Calculated properties

formula; system; functional; remark; work function with the adsorbate [eV]
pristine Mo(110); reacted SiBr4 (split into BrSi (on Mo) and 3 × Br (on Mo)), 0.89 nm⁻² coverage; r²SCAN on r²SCAN+rVV10 geometries; other products may be lower; 4.71
bare NiAl(110); intact adsorbed Ta(NMe2)5, coverage 1.08 per nm²; r²SCAN on r²SCAN+rVV10 geometries; -; 3.96